At the DFT (PBEsol) level, bcc In ([111] axis strained uniaxially by -2%) shows an electronic density of states near the Fermi level (within about 0.2 eV) of 0.453 states/eV per atom, an average band velocity magnitude at EF of 15.32 10⁵ m/s, a strain energy Es of 0.777 meV per atom and a tension-positive uniaxial stress of -0.578 GPa.

At the DFT (PBEsol) level, perovskite-type YRh3B (Pm-3m) (+4.5% biaxial strain in the (110) plane) shows an electronic density of states near the Fermi level (within about 0.2 eV) of 0.717 states/eV per atom, a strain energy Es of 56.71 meV per atom and a mean biaxial stress (tension positive) of 13.39 GPa.

According to DFT-LDA, intermetallic Pt2Ni3 (I4/mmm) has an electronic density of states near the Fermi level (within about 0.2 eV) of 1.778 states/eV per atom, a spin polarisation in the vicinity of the Fermi level of -54.17 % and a largest atomic spin magnetic moment of 0.701 μ_B.

According to DFT (PBEsol), Au2SiP2 (Cmcm) (remark: doubtful) has an electronic density of states near the Fermi level (within about 0.2 eV) of 0.305 states/eV per atom.

At the DFT (PBEsol) level, an atomically thin sheet of HfVSe4 (hafnium vanadium selenide) (uniaxially strained by -0.5% along a shortest lattice vector) shows an electronic density of states near the Fermi level (within about 0.2 eV) of 0.451 states/eV per atom, a spin polarisation in the vicinity of the Fermi level of 70.70 %, a largest atomic spin magnetic moment of 1.127 μ_B, a strain energy Es of 0.224 meV per atom and a uniaxial membrane stress (negative in compression) of -0.341 N/m.

According to DFT (PBE), WC-type NbN (-3.6% equibiaxial strain in (10-10), other strain components zero) has an electronic density of states near the Fermi level (within about 0.2 eV) of 0.122 states/eV per atom, a strain energy Es of 78.53 meV per atom and a mean biaxial stress (tension positive) of -34.35 GPa.

At the BLYP level, intermetallic SrSnBi2 (I4/mmm) (remark: doubtful: it relaxed to a cell whose proportions differ from the given one's by over 8%) shows an electronic density of states near the Fermi level (within about 0.2 eV) of 0.434 states/eV per atom.

According to LAK, tetragonal MoSi2 (at 3 GPa) has an electronic density of states near the Fermi level (within about 0.2 eV) of 0.063 states/eV per atom.

At the PW91 level, BiTe (bismuth telluride) (Fm-3m) (+1.5% equibiaxial strain in (110), other strain components zero) shows an electronic density of states near the Fermi level (within about 0.2 eV) of 0.862 states/eV per atom.

According to DFT (PBE), Mo3C2P (R32) (+2% biaxial strain in the (0001) plane, other dimensions held) has an electronic density of states near the Fermi level (within about 0.2 eV) of 0.295 states/eV per atom, a strain energy Es of 16.16 meV per atom and a mean biaxial stress (tension positive) of 11.14 GPa.

At the PW91 level, Sr2TiNbO6 (strontium titanium niobium oxide) (P4/mmm) shows an electronic density of states near the Fermi level (within about 0.2 eV) of 0.208 states/eV per atom.

At the DFT (PBE) level, MnZnSe2 (manganese zinc selenide) (P-3m1) shows an electronic density of states near the Fermi level (within about 0.2 eV) of 0.151 states/eV per atom, an average band velocity magnitude at EF of 2.700 10⁵ m/s, a spin polarisation in the vicinity of the Fermi level of 4.03 % and a largest atomic spin magnetic moment of 4.272 μ_B.